amorphous mixed oxide of indium, gallium and zinc in the atomic proportions 3:1:1, In atom (with a share of the trapped electrons; neighbours O at 2.03, 2.10 and 2.21 Å; nearest metal In at 2.71 Å; 3.85 Å from the defect) at interstitial H (charge -1; as a hydroxyl; nearest metals Zn at 2.4 Å, Zn at 2.7 Å, In at 2.7 Å, In at 2.9 Å and In at 2.9 Å)
functional: r²SCAN
remark: a learned potential made the glass; metals trap two of the electrons, and in HSE06 such forms are almost never as stable as charge +1; includes a lasting rearrangement of the glass
s-electron gain inside the atomic sphere vs. the same atom with no defect: 0.15

amorphous oxide of In and Zn in the atomic ratio 1:3, 81 O atoms, quenched sample no. 5, free of defects
functional: r2SCAN with semicore states
remark: such values missed their lab check; a learned potential made the glass
site-averaged absolute value of C_Q for ¹⁷O (all O sites): 2.36 MHz
site-averaged magnitude of the ¹⁷O NMR quadrupolar coupling C_Q (9 sites with 3 metal atoms in the first coordination shell): 3.89 MHz
site-averaged magnitude of the ¹⁷O NMR quadrupolar coupling C_Q (68 sites with 4 metal atoms in the first coordination shell): 2.17 MHz
site-averaged magnitude of the ¹⁷O NMR quadrupolar coupling C_Q (4 sites with 5 metal atoms in the first coordination shell): 2.16 MHz

ZrN (space group Fm3̄m), randomly distributed Ru_Zr substitutional defects, Zr-site fraction 6%, overall site fraction 2.9/100
functional: GGA-PBEsol
smallest nearest-neighbour separation between ruthenium atoms: 2.63 Å
minimum Ru–Zr nearest-neighbor distance: 2.65 Å
minimum Ru–N nearest-neighbor distance: 1.95 Å
smallest nearest-neighbour separation between zirconium atoms: 3.09 Å
minimum Zr–N nearest-neighbor distance: 2.07 Å
smallest nearest-neighbour separation between nitrogen atoms: 2.95 Å

an SnS-type monolayer of PbSnTe2 (Sn and Te above, Pb and Te below), in a form with the polar displacement turned along the zigzag axis, on the polar form's lattice
functional: r2SCAN+rVV10
remark: not checked against measurements
energy referenced to the polar state: 3.16 meV per 4-atom cell

breaking of the Si-O bond of SiF₂-O by H₃PO₄ under aqueous conditions in strained SiO₂ modeled as the cyclic cluster SiF₂O(SiH₂O), 3 added explicit waters, c(etchant) = 1 mol/L, along the associative path
functional: ωB97M-V/SMD//B3LYP-D4
remark: this method missed its lab check; no saddle was found, so a constrained structure stands in for it
G(TS1) − G(separated reactants) for Si–O formation at 25 °C: 33.7 kJ mol⁻¹

rhombohedral YOF (space group R3̄m), substitutional Pt on the Y site (PtY)
functional: r2SCAN with HSE06 band edges
remark: a further charge may be stable; the carriers may be the host's own; a charge may not be stable
most positive stable charge state: 3 e

amorphous InGaZnO4 of low density (5.53 g/cm³), In atom (bonded to 6 O; 3.98 Å from the defect) at an O vacancy with one H 2.5 Å away (charge -1; as H on metal; the missing O was bonded to 4 In; the metals nearest to the vacant site are In at 1.9 Å, In at 2.0 Å, In at 2.5 Å, In at 2.7 Å and Ga at 3.6 Å)
functional: r²SCAN
remark: not checked against measurements; a learned potential made the glass; metals trap two of the electrons, and in HSE06 such forms are almost never as stable as charge +1; includes a lasting rearrangement of the glass; without the cell's charged background, about 0.2 eV higher per unit of positive charge; with the core hole its sign may differ
initial-state In 1s core-level binding energy shift relative to the In average in the defect-free film: 0.13 eV
ΔEB(In 1s, initial state) with respect to the same site in the defect-free cell: -0.06 eV

NbAl₃ (space group I4/mmm), Co diffusing by the vacancy mechanism, substituting for Al, as a complex with a vacant Al site
functional: RPBE on r2SCAN geometries
remark: the same calculation in r2SCAN missed its lab check
activation energy of diffusion at a fixed vacancy concentration: 1.30 eV

Re_4 cluster supported on bare rutile TiO₂(110), lowest-energy structure found, unreacted with the surface
functional: rev-vdW-DF2
remark: the same calculation in r2SCAN+rVV10 missed its lab check; rests on an intact structure that is metastable against reacting with the surface; depends on the slab's thickness
energy per atom to break the cluster up completely into isolated adatoms on the surface: 2.01 eV
adatom detachment energy (one atom, final state an isolated adatom): 2.72 eV
formation energy per atom relative to the bulk metal: 2.86 eV
average energy per atom needed to remove all atoms of the cluster from the surface to vacuum as free atoms: 5.22 eV
binding energy relative to separate adsorbed clusters of 2 and 2 atoms (positive if bound): 2.65 eV

reaction Ru(PhEt)(chd)(g) + 5/2 (CH3)3CNH2(g) → Ru(s) + 43/4 C2H4(g) + 5/2 HCN(g), PhEt: ethylbenzene, chd: 1,3-cyclohexadiene
functional: ωB97M-V with measured sublimation enthalpies
remark: this method missed its lab check
change in enthalpy on reaction, ΔH, at 298 K: 10.37 eV

HfZrO₄ (space group P1̄), substitutional Gd on the Hf site (GdHf), chemically ordered alloy
functional: r2SCAN with HSE06 band edges
remark: a further charge may be stable; this method missed its lab check
most positive stable charge state: 1 e
minimum stable charge state: -1 e

cubic diamond (C), substitutional Au (AuC), total magnetization (μB): 1 for q = +2, 2 for q = +1
functional: HSE
remark: the spin is unsure; such energies were too low in their lab check
vertical emission energy for radiative capture of an electron by the defect in charge state +2: 4.50 eV
vertical electron photoionization energy of the defect in charge state +1: 4.88 eV
vertical PL energy, valence band hole captured by the defect at q = +1: 0.41 eV
vertical absorption energy for exciting a valence band electron to the defect at charge +2: 0.79 eV

Lu₂Ni₂Al (space group Immm)
functional: GGA-PBEsol
remark: not checked against measurements
a-axis Drude plasma energy squared: 29.5 eV²
bb component of the squared intraband plasma frequency, (ħω_p,bb)²: 8.11 eV²
squared Drude plasma frequency (ħω_p)² along c: 15.6 eV²

amorphous oxide of In and Zn in the atomic ratio 2:1, Zn atom (bonded to 3 O and 1 H; to 4 O without the defect; 1.62 Å from the defect) at an O vacancy holding two H (charge 0; as two H on metals; the missing O was bonded to 1 In and 2 Zn; nearest metals Zn at 2.0 Å, In at 2.1 Å, Zn at 2.3 Å, In at 3.4 Å and In at 3.4 Å)
functional: LAK on r2SCAN geometries
remark: such values missed their lab check; a learned potential made the glass
⁶⁷Zn quadrupolar coupling constant C_Q: 25.2 MHz

amorphous oxide of In and Ga in the atomic ratio 1:1, Ga atom (with a share of the trapped electrons; neighbours O at 1.88, 1.90 and 1.94 Å; nearest metal In at 2.86 Å; 1.31 Å from the defect) at an O vacancy (charge 0; the missing O was bonded to 2 In and 2 Ga; nearest metals Ga at 1.3 Å, In at 1.9 Å, In at 2.2 Å, Ga at 2.6 Å and Ga at 3.6 Å)
functional: r²SCAN
remark: such values missed their lab check; a learned potential made the glass
nuclear quadrupole coupling constant C_Q of ⁷¹Ga: -15.4 MHz
quadrupole asymmetry parameter η: 0.68

Ga₂O₃ in the amorphous phase, O atom (neighbours Ga at 1.81 Å (which has 4 O), Ga at 1.85 Å (5 O), Ga at 1.96 Å (3 O); 2.5 Å from the defect) at an O vacancy (charge 0; the missing O was bonded to 2 Ga; nearest metals Ga at 1.4 Å, Ga at 1.6 Å, Ga at 2.7 Å, Ga at 3.6 Å and Ga at 3.6 Å)
functional: r2SCAN ΔSCF
remark: not checked against measurements; a learned potential made the glass
EB(O 1s) − ⟨EB(O 1s, defect-free film)⟩: 0.37 eV

Mg₃CdTe₄ (space group P4̄3m), substitutional Sb on the Te site (SbTe), chemically ordered alloy
functional: HSE
remark: not checked against measurements
minimum stable charge state: -1 e

amorphous oxide of Ga and Zn in the atomic ratio 1:1, Ga atom (bonded to 5 O at 1.88 to 2.18 Å), quenched sample no. 6, free of defects
functional: r2SCAN with semicore states
remark: such values missed their lab check; a learned potential made the glass
nuclear quadrupole coupling constant C_Q of ⁷¹Ga: -18.4 MHz

IrO₂ (space group P4₂/mnm), solute Bi atoms, chemical potentials bounded by the elemental phases or spontaneous vacancy formation, competing compounds not considered
functional: r²SCAN
remark: this method missed its lab check
Ir-rich equilibrium activation enthalpy of diffusion via V_Ir, with its most stable site as the zero of energy: 8.41 eV
equilibrium activation energy Q for diffusion via Ir vacancies in the O-rich limit, measured from its lowest-energy site: 5.55 eV

Ir(111) surface with a 1/4 ML (2×2) oxygen overlayer in fcc hollow sites, surface Ir atom (bonded to 9 Ir, and to Cl of the adsorbate; 1.2 Å below the adsorbate-free surface's top heavy atom; one of 2 alike) beside reacted GaCl3 (split into Cl2Ga (on Ir) and Cl (on Ir)), coverage = 0.98/nm2
functional: r2SCAN ΔSCF on r2SCAN+rVV10 geometries
remark: its lab check passed, but had no case like this; other products may be lower
Ir 4f7/2 core-level binding energy (CLBE, Fermi-level reference, aligned to one measured peak): 60.44 eV
Ir 4f7/2 relative binding energy (substrate line set to zero): -0.37 eV
initial-state component of the Ir 4f7/2 binding energy shift with respect to the substrate line: -0.43 eV
core-hole screening contribution to the Ir 4f7/2 BE shift relative to the substrate signal: 0.06 eV

indium and yttrium co-doped AlN, rocksalt phase, at 12.5% and 12.5% of the cation sites, respectively, zero stress, one Al₃₆In₆Y₆N₄₈ special quasirandom structure (SQS)
functional: LDA
remark: the same calculation in HSE06 missed its lab check
theoretical VBM–CBM gap (counting any defect levels): 2.62 eV

additional germanium atom in the amorphous Ni₆₀Nb₄₀ matrix, geometry-optimized from the largest cavities, site average
functional: PBEsol on r2SCAN geometries
remark: not checked against measurements; a learned potential made the glass
solution energy relative to bulk Ge: -0.39 eV
solution energy at the easiest hop's saddle against bulk Ge: 0.90 eV

initially bare Si(100), with buckled dimers (p(2×2)), after adding 13.5 F per nm², one impact of a neutral 5 eV H atom, incident along the normal, aimed at a point 0.1 Å from the highest Si atom, on a line that passes 1.30 Å from F 0.8 Å above the top and 1.50 Å from F 0.6 Å above the top, slab at 0 K
functional: r2SCAN molecular dynamics
remark: not checked against measurements; one trajectory, not a mean
number of substrate bonds left broken: 0.00

wurtzite ZnO (space group P6₃mc), S-vacancy pair (SO–VZn), charge -1, spin 1/2, about Cs symmetry, nucleus: S with 3 Zn at 2.30 to 2.31 Å, part of the defect and with the most spin
functional: DD-PBE0 on HSE06 geometries
remark: this charge is never the stable one; the isotropic part lacks core polarization
isotropic component of the sulfur-33 hyperfine interaction: 87.8 MHz
³³S axial hyperfine coupling constant b (where A∥ = a + 2b): 54.8 MHz

surface reaction (CH₃)₃CNH₂_ads → CH₃C(CH₂)(CH₃)NH₂_ads + H_ads on Mo(110) with 5.3 × 10¹⁴ cm⁻² of preadsorbed Br, A = 1.12 nm²
functional: RPBE//rev-vdW-DF2
remark: the layer rearranges into a higher form than its reference, and a lower one may exist; the reactant is unbound in this method, so this means little
activation energy from the adsorbed reactant: 1.27 eV

amorphous phase of Ti₅₄Al₃₆N₁₀, liquid-quenched, without atomic vibrations
functional: LDA + Kubo-Greenwood on PBEsol geometries
remark: the same calculation in r2SCAN missed its lab check on glasses; a learned potential made the glass
electrical resistivity in the T → 0 limit: 201 micro-ohm cm

gas-phase dissociation Y(NMe2)2(OH) → Y(NMe2)(OH) + NMe2
functional: CCSD(T)//ωB97X-D3(BJ)
remark: not checked against measurements
energy required to break the bond at T = 0 K: 3.57 eV

Si on Ga's site with added H near the interface of Al2O3 on GaN(0001), Ga-face GaN(0001)/Al₂O₃, interface no. 1, 3.5 Å on the GaN side
functional: HSE
remark: one site in one model; the passivant doesn't stay bonded at the defect; its depth differs with its charge; this method missed its lab check
(+2/0) charge transition level above the VBM of GaN: 2.61 eV

o-Hf₀.₅Zr₀.₅O₂ layer with a TiN(111) electrode on each side, O atom (bonded to 2 Zr at 1.99 to 2.15 Å and 1 Ti at 2.09 Å; 3.0 Å from the defect's centre; 1.9 Å into the orthorhombic Hf0.5Zr0.5O2 from the electrode's outer plane that the polarization points towards) at interstitial H (1.8 Å into the orthorhombic Hf0.5Zr0.5O2 from the electrode's outer plane that the polarization points towards) in a stack
functional: r2SCAN ΔSCF
remark: atoms' shifts narrowly missed their lab check; one small model of the interface; the stack's own moments are left out; the shift's zero is unsure by a few tenths of an eV
O 1s binding-energy shift relative to the defect-free orthorhombic Hf₀.₅Zr₀.₅O₂ mean line, 3–5.5 Å from the metal interface: -0.99 eV

In₂O₃ in the amorphous phase, In atom (bonded to 5 O; 4.00 Å from the defect) at interstitial H (charge -1; as a hydroxyl; nearest metals In at 2.6 Å, In at 2.7 Å, In at 2.7 Å, In at 2.7 Å and In at 2.9 Å)
functional: r²SCAN
remark: not checked against measurements; a learned potential made the glass; it may ionize in a larger cell; metals trap two of the electrons, and in HSE06 such forms are almost never as stable as charge +1; without the cell's charged background, about 0.2 eV higher per unit of positive charge; with the core hole its sign may differ
initial-state In 1s core-level binding energy shift relative to the In average in the defect-free film: 0.27 eV
ΔEB(In 1s, initial state) with respect to the same site in the defect-free cell: -0.09 eV

the reaction SiH3CH3* → CH3* + SiH3* on Ru/Si-terminated CsCl-type RuSi(110) precovered with 7.2 Cl per nm², 0.97 nm² cell
functional: RPBE//rev-vdW-DF2
remark: the layer rearranges into a higher form than its reference, and a lower one may exist; the barrier may be too high, as the path starts above the reactants' lowest state; the surface itself rearranges; the reactant is unbound in this method, so this means little
activation energy from the adsorbed reactant: 1.74 eV

bare, unpassivated (1̄11) surface of the monoclinic polymorph of ZrO₂, N atom (in C4H12HfN2; bonded to 2 C and Hf, and to Zr of the surface; one of 2 alike) of the adsorbed product of the step Hf(NMe2)3* → Hf(NMe2)2* + NMe2* (earlier: Hf(NMe2)4 dissociates at its bond to NMe2), coverage = 0.75/nm2
functional: r2SCAN ΔSCF on r2SCAN+rVV10 geometries
remark: its lab check passed, but had no case like this; the product may have lower forms
EB(N 1s) (adsorbate-free surface E_vac = 0, calibrated to one experimental line): 403.35 eV